Computed values

orthorhombic La4Bi2S9(0 0 1) in Pnma, No. 62, S termination above Bi, from the bulk band edges
functional: hybrid DFT (HSE06)
ionization potential: 5.3 eV